DFT results

Calculations on a surface Pt atom (bonded to 9 Pt, and to N of the adsorbate; 0.2 Å above the adsorbate-free surface's top heavy atom; one of 2 alike) beside the adsorbed product of the step Ti(NMe2)4 → Ti(NMe2)3* + NMe2* on adsorbate-free Pt (111) facet (coverage 0.94 × 10¹⁴ cm⁻²) with PBEsol ΔSCF on r²SCAN+rVV10 geometries (remark: its lab check passed, but had no case like this; the program warned about the relaxation's electronic state; the product may have lower forms) yield an E_B(Pt 4f7/2) (E_F = 0, calibrated to one experimental line) of 71.17 eV and a XPS chemical shift of Pt 4f7/2 from the substrate component of 0.10 eV.